First-principles data

Compound	System	Theory	Remark	Result
a-Si$_{3}$N$_{4}$ with an areal density of 4.3 per nm² for NH$_{2}$ and 4.3 per nm² for NH	reaction [C2H3O2]* + MoF6 → F* + [C2H3O2]MoF5 at a full inhibitor layer of acetic acid (bound by AcOH + NH2* → C2H3O2* + NH3; 4.3 per nm²), less one molecule per cell,, supercell area of 1.16 nm²	r²SCAN+rVV10	an unconfirmed saddle; one patch of a glass that a learned potential made; the slab has a lower form	transition-state Mo–O distance (reacting atoms) 2.03 angstrom; transition-state F–Si distance (reacting atoms) 1.75 angstrom; transition-state Mo–F distance (reacting atoms) 2.81 angstrom; transition-state O–Si distance (reacting atoms) 2.94 angstrom
Al$_{0.25}$Ga$_{0.75}$N coherently grown on (0001)-oriented GaN	Al atom (bonded to 4 N at 1.86 to 1.91 Å; 3.8 Å from the defect's centre; 1.6 Å into the Al0.25Ga0.75N from the interface at the Ga face (0001) of GaN) at interstitial H (charge -1; 2.3 Å into the Al0.25Ga0.75N from the interface at the Ga face (0001) of GaN) in a stack	r²SCAN ΔSCF on HSE06 geometries	atoms' shifts narrowly missed their lab check; one small model of the interface; the alloy is an ordered stand-in; the frozen core made Al's shifts 12% off in test molecules	Al 2p XPS peak shift towards higher binding energy from the mean peak position inside defect-free Al$_{0.25}$Ga$_{0.75}$N -0.45 eV
gas-phase reaction ZnMe(nPr) → ZnHMe + propene	-	transition-state theory on ωB97M(2)//PBE0-D3(BJ)	not checked against measurements	log10 of the high-pressure-limit rate constant in s⁻¹ at 200 °C -7.7; log10 of the high-pressure-limit rate constant in s⁻¹ at 300 °C -4.0; log10 of the high-pressure-limit rate constant in s⁻¹ at 400 °C -1.4
N$_{2}$ interstitial in amorphous In-Ga oxide with a cation ratio of In:Ga = 1:2	adjacent to a void, where the charge 0 state is an N$_{2}$ molecule with one N bound to In (2.62 Å) and one bound to no metal, Fermi energy at the conduction band edge, relative to gaseous N$_{2}$	r²SCAN	a learned potential made the glass; not checked against measurements; without dispersion; one site in one model	E$_{f}$ (q = 0) 1.76 eV
H-passivated Si(001)-(2×1) with one Ge atom immediately below the reaction site	reaction PH3(g) + H* → PH2* + H2(g) (exchange with a surface group; the two bonds swap partners) at a surface Si atom, surface supercell of 2.36 nm²	rev-vdW-DF2//r²SCAN+rVV10	not checked against measurements	energy of adsorption before reaction, with negative values for bound states -0.21 eV; energy of reaction between isolated reactants and isolated products -0.31 eV; reaction energy from separated reactants to adsorbed products, before desorption -0.35 eV; desorption energy of the gas-phase product 0.04 eV
amorphous In-Ga-Zn-O (In:Ga:Zn = 2:3:1)	Ga atom (bonded to 4 O at 1.80 to 1.89 Å) (the lower in coupling of 2 such), undefected host, quenched structure no. 1	r²SCAN	such values missed their lab check; a learned potential made the glass	⁷¹Ga NMR quadrupolar coupling parameter C_Q 14.6 MHz; asymmetry parameter η of the electric field gradient tensor 0.61
N interstitial in a TaN(001)/amorphous SiO$_{2}$/TaN(001) stack containing 4.0 additional O per nm²	interface #1, 2.0 Å from the electrode's outermost atomic layer, 8.0×10¹³/cm²	r²SCAN	one site in one model	Bader electrons gained by the electrode from the defect -1.17; N–Si bond length, the shortest bond of the N atom 1.69 angstrom; q$_{B}$(N), the net Bader charge -1.62 e
sapphire (Al$_{2}$O$_{3}$)	F-H pair (F$_\text{O}$–H$_\text{i}$), charge -1, spin 1/2, about C1 symmetry, nucleus: Al with 5 O at 1.85 to 2.13 Å, with the most spin	PBEsol on HSE06 geometries	this charge is never the stable one; the isotropic part lacks core polarization	²⁷Al isotropic hyperfine coupling constant 893 MHz; axial hyperfine coupling constant b of ²⁷Al with A∥ = a + 2b 24.5 MHz
amorphous In-Ga-Zn-O (In:Ga:Zn = 10:1:1)	O atom (bonded to 4 In; 2.93 Å from the defect) at interstitial H (charge -1; as a hydroxyl; nearest metals Zn at 2.3 Å, Ga at 2.4 Å, In at 2.6 Å, In at 2.6 Å and In at 2.9 Å)	r²SCAN	not checked against measurements; a learned potential made the glass; it may ionize in a larger cell; metals trap two of the electrons, and in HSE06 such forms are almost never as stable as charge +1; includes a lasting rearrangement of the glass; without the cell's charged background, about 0.2 eV higher per unit of positive charge; with the core hole its sign may differ	O 1s XPS binding energy shift (initial-state approximation) referenced to the mean of all O sites in the defect-free film -0.04 eV; change in the atom's initial-state O 1s binding energy on introducing the defect 0.12 eV
4H-SiC	Ni at an interstitial site, 4H polytype, charge +2, spin 1, about C3v symmetry, nucleus: C with 4 Si at 1.91 to 1.98 Å and 1 Ni at 2.09 Å, 2.09 Å from the atom with the most spin, mean of 3 alike	HSE	-	isotropic ¹³C hyperfine coupling constant 17.6 MHz; b(¹³C) (where A∥ = a + 2b) 3.84 MHz; spin-up minus spin-down electron count in the atom's Voronoi cell 0.048 electrons; s-orbital spin population in the atom's PAW sphere 0.006 electrons; site-projected net spin of p character (PAW sphere) 0.026 electrons
a single Co adatom on Ru(0001) with Ta in a quarter of its top layer	-	GGA-PBEsol	not checked against measurements; the added element's arrangement is assumed	hopping barrier along the easiest diffusion direction 0.591 eV
CH$_{3}$CHC on Pt(111)	-	rev-vdW-DF2	-	q$_{Bader}$(ads) -0.07 e; ΔWF on adsorption, 1.29 nm² per adsorbate -0.56 eV; maximum harmonic vibrational wavenumber of the adsorbate 3020 cm^-1